formula  symmetry  system  method  remark  result
bare α-quartz SiO<sub>2</sub>(0001), closed by siloxane bridges  -  one impact of a neutral 50 eV Ar atom, incident at 90° to the surface plane, undeflected path 1.66 and 1.59 Å from O atoms at the top and 0.2 Å below it, respectively, target temperature 0 K, depth increasing inward from the highest host atom  r²SCAN molecular dynamics  the total energy wasn't well conserved; one trajectory, not a mean  substrate kinetic energy E<sub>k</sub> at 549.8 fs 4.99 eV
Y/Ta-codoped HfO<sub>2</sub> in the antipolar Pbca phase, 6.25 cation% Y and 6.25 cation% Ta  -  lattice-matched to the polar phase's (001) plane under -2% biaxial strain, own minimum-energy orientation, cation disorder from a single Hf<sub>28</sub>Y<sub>2</sub>Ta<sub>2</sub>O<sub>64</sub> SQS  r²SCAN+rVV10  not checked against measurements  energy relative to the polar orthorhombic Pca2_1 film -49.4 meV per formula unit
4H-SiC  P6<sub>3</sub>mc, No. 186  complex formed by antisite carbon on the silicon sublattice and silicon-site magnesium (C<sub>Si</sub>–Mg<sub>Si</sub>), Si h site and Si k site, spin polarization 2 μB at q=0, 1 μB at q=-1, metastable atomic arrangement at q=-1  DD-r²SCAN  the spin is unsure; such values missed their lab check  classical (Franck-Condon) emission energy for radiative electron capture at charge 0 2.19 eV; vertical photoionisation energy for electron release from charge state -1 2.95 eV; vertical emission energy for radiative hole capture at charge state -1 0.56 eV; vertical optical transition energy for hole ionization at q = 0 1.32 eV
gaseous BCl3  -  name: boron trichloride  G0W0@ωB97X-D3(BJ)//ωB97X-D3(BJ)  -  ionisation energy of occupied level 1, counted from the highest, degenerate levels grouped 11.8 eV; ionisation energy of occupied level 2, counted from the highest, degenerate levels grouped 12.7 eV; ionisation energy of occupied level 3, counted from the highest, degenerate levels grouped 14.4 eV; ionisation energy of occupied level 4, counted from the highest, degenerate levels grouped 15.7 eV; ionisation energy of occupied level 5, counted from the highest, degenerate levels grouped 17.9 eV